DFT results

HSE06 ΔSCF on r2SCAN+rVV10 geometries predicts that an O atom (in ClH2OSi; bonded to H and Si; accepting an H bond from O, donating an H bond to O) of the adsorbed product of the step O-SiHCl2* + H2O → O-SiHCl(OH)* + HCl (earlier: SiHCl3 binds at O-H and loses Cl as HCl) on α-cristobalite SiO2(101) with 4.9 single silanols per nm² (coverage 0.61 per nm²) (remark: its lab check passed, but had no case like this; the product may have lower forms) has a core-level O 1s binding energy (from the vacuum level of the adsorbate-free surface, calibrated to one measured line) of 538.45 eV and a core-level O 1s binding-energy shift (relative to the substrate's own line) of 0.50 eV. r2SCAN ΔSCF on r2SCAN+rVV10 geometries predicts that an O atom (bonded to H and C; accepting an H bond from O) of intact adsorbed hexafluoroacetylacetone (enol) on hydroxylated (-111) surface of monoclinic HfO2 with 2.3 terminal and 2.3 bridging OH groups per nm² (coverage 0.76 per nm²) (remark: its lab check passed, but had no case like this; at best metastable, as a reacted form is lower; a bond of the surface opens) has a core-level O 1s binding energy (from the vacuum level of the adsorbate-free surface, calibrated to one measured line) of 538.76 eV, a core-level O 1s binding-energy shift (relative to the substrate's own line) of 3.55 eV, an initial-state part of the O 1s shift (relative to the substrate's own line) of 1.96 eV and a final-state (screening) part of the O 1s shift (relative to the substrate's own line) of 1.59 eV.